Calculated properties

compound  theory  remark  result
Pt(001) on La2O3(0001) (A-type sesquioxide structure)  r²SCAN+rVV10  this method failed a lab check: a work of adhesion's change between two substrates  work of separation 1.41 J m⁻²; work of adhesion Wad (at most 2γ_metal) 1.41 J m⁻²; equilibrium wetting angle θeq 116 degrees
P4/nmm BiOBr(001) on C2/c Ta2O5(110)  r²SCAN+rVV10  -  work of separation 0.307 J m⁻²; smallest cross-interface atomic separation 2.89 Å; interface dipole -0.890 eV
Im-3m W(110) on P-4m2 AlGaAs2(100) [zincblende (110)], fit 2  r²SCAN+rVV10  -  smallest cross-interface atomic separation 2.52 Å; interface dipole 0.514 eV
Fm-3m TaN(100) on R-3c AlF3(01-12)  r²SCAN+rVV10  -  smallest cross-interface atomic separation 2.10 Å; interface dipole -3.01 eV
bilayer with CF on top of Bi₂Te₂S  r²SCAN+rVV10  -  interlayer binding energy 12.4 meV Å⁻²; interlayer distance 3.22 Å; interface dipole -0.0236 eV
bilayer with PtS₂ on top of MoTeSe  r²SCAN+rVV10  -  interlayer binding energy 16.1 meV Å⁻²; interlayer distance 3.39 Å; interface dipole 0.0278 eV
Cmcm SrSn(001) on F-43m CuCl(110)  r²SCAN+rVV10  -  smallest cross-interface atomic separation 2.46 Å; interface dipole -1.18 eV
I41/amd Mo2N(101) on F-43m BP(110)  r²SCAN+rVV10  -  smallest cross-interface atomic separation 2.28 Å; interface dipole -1.53 eV
R-3m RbLuSe2(0001) on I-42d CuInSe2(110), fit 2  r²SCAN+rVV10  -  work of separation 0.319 J m⁻²; smallest cross-interface atomic separation 3.39 Å; interface dipole -3.03 eV
PtTeS on HfSe2  HSE06 with r²SCAN's spin-orbit shift  -  calculated energy gap of HfSe₂ 1.13 eV; calculated energy gap of PtTeS 1.23 eV
rhombohedral SnSb₂Te₄(0001)/tetragonal CuGaS₂(110) heterointerface  r²SCAN+rVV10 with HSE06 band edges  -  barrier height for holes going from SnSb₂Te₄ to CuGaS₂ 0.470 eV; barrier height for electrons going from CuGaS₂ to SnSb₂Te₄ -1.50 eV
trigonal La₂O₃(0001)/orthorhombic Cu₂MgSiS₄(110) junction  r²SCAN+rVV10  -  work of separation 0.704 J m⁻²; smallest cross-interface atomic separation 1.90 Å; interface dipole -1.05 eV
cubic ThO₂(110)/cubic AlAs(110) junction  r²SCAN+rVV10  -  work of separation 1.84 J m⁻²; smallest cross-interface atomic separation 1.80 Å; interface dipole -3.18 eV
cubic Al(111)/rhombohedral In₆WO₁₂(0001) junction  r²SCAN+rVV10  -  smallest cross-interface atomic separation 1.86 Å; interface dipole -0.0505 eV
bilayer TiNBr  r²SCAN+rVV10  this method failed a lab check: normal stiffness  normal traction–separation stiffness 43.1 GPa/nm
Im-3m V(100) on Pm-3m SrZrO3(100)  r²SCAN+rVV10  this method failed a lab check: work of separation  work of separation 2.69 J m⁻²
tetragonal Cu₂ZnGeSe₄(001) contacted by tetragonal Sn(100), coincidence cell 2  r²SCAN+rVV10 with HSE06 band edges  this method failed a lab check: a barrier's change between two metals on one substrate  ΦBn 0.242 eV; ΦBp 0.554 eV
cubic Sc₂O₃(100)/orthorhombic AlGaN₂(010) [wurtzite (10-10)] junction  r²SCAN+rVV10  -  work of separation 1.11 J m⁻²; smallest cross-interface atomic separation 1.80 Å; interface dipole -0.0995 eV
W(100) [Im-3m]/rhombohedral BaGeF₆(10-10) junction  r²SCAN+rVV10  -  smallest cross-interface atomic separation 2.15 Å; interface dipole 0.743 eV
orthorhombic MgNb₂O₆(100)/TiO₂(101) [I4₁/amd] junction  r²SCAN+rVV10  -  work of separation 1.02 J m⁻²; smallest cross-interface atomic separation 1.85 Å; interface dipole -1.42 eV
Os(0001) on Sc2O3(110) (bixbyite structure)  r²SCAN+rVV10 with HSE06 band edges  -  ΦBn 2.29 eV
tetragonal HgI₂(001)/tetragonal SnO₂(100) heterointerface  r²SCAN+rVV10 with HSE06 band edges  -  barrier height for holes going from HgI₂ to SnO₂ 2.55 eV; barrier height for electrons going from SnO₂ to HgI₂ 1.47 eV
Si(110)/V₅Si₃ interface  r2SCAN meta-GGA  -  interface energy E_int 1.62 J m⁻²
cubic TiW(100) [bcc (100)]/tetragonal ZrSiO₄(110) junction  r²SCAN+rVV10  -  smallest cross-interface atomic separation 2.04 Å; interface dipole -0.390 eV